DFT results

crystal & space group & method & ΔH$_{f}$ [eV per atom] \\
\hline
Nb$_{8}$C$_{2}$N & C2/m & DFT (r2SCAN) & -0.53 \\